DFT results

Within HSE, a Si dangling bond (backed by three Si, a centre of the Pb family) near the interface of SiO2 on a Si(111) substrate (Si side of interface 2, d = 0.9 Å) (remark: one site in one model; this method failed its lab check) is found to have a +1/0 trap level above the silicon valence band edge of 0.10 eV, a CTL (+1/0) depth below the Si CBM of 1.03 eV, a (+1/0) charge transition level above the VBM of amorphous SiO2 of 3.74 eV, a (+1/0) charge transition level below the CBM of amorphous SiO2 of 3.73 eV, a 0/-1 trap level above the silicon valence band edge of 0.95 eV and a CTL (0/-1) depth below the Si CBM of 0.18 eV.
Within HISS, interstitial H near the interface of ZrO2/SiO2 on Si(001) (6.5 Å into the Si from interface 1, the upper (001) face of Si against SiO2, bonded to 2 Si at charge +1, bonded to 1 Si at charge -1) (remark: one site in one model; a metastable level in HSE06; its depth differs with its charge; the same calculation in HSE06 missed its lab check) is found to have a +1/0 trap level above the silicon valence band edge of 1.17 eV.
a missing Si atom close to the Si3N4/Si(001) heterointerface (d = 1.1 Å into Si from interface 2, site coordinated by 2 N and 2 Si atoms) was studied in r²SCAN (remark: one site in one model; a metastable level in HSE06; includes a wider rearrangement of the stack; the same calculation in HSE06 missed its lab check), where its 0/-1 trap level above the silicon valence band edge equals 0.21 eV.
Within TASK, an O vacancy with added H near the Si4O5N2/Si(001) interface (0.3 Å into the a-Si4O5N2 from interface 1) (remark: one site in one model; the same calculation in HSE06 missed its lab check) is found to have a +1/0 trap level above the silicon valence band edge of 0.50 eV.